Formula  System  Theory  Remark  net growth per cycle (GPC) of Nb at 100 °C [atoms/nm²]  net growth per cycle (GPC) of Si at 100 °C [atoms/nm²]
thermal ALD of NbSi2 on Si-terminated NbSi2(10-12) from NbCp(CO)4, then SiH3CH3  doses: 10 Pa for 2 s then 100 Pa for 10 s, with 5 s purges  a mean-field microkinetic model on r²SCAN+rVV10//rev-vdW-DF2 (worse than guessing on published processes)  this model missed its lab check; the model has no sink for the precursor's carbon, so any that stays limits growth; saturation is unsure, as dense layers rebuild the surface; no growth of NbSi2, with solid NbC favoured; that may be false, as this functional puts deposition too far uphill  0.00  0.00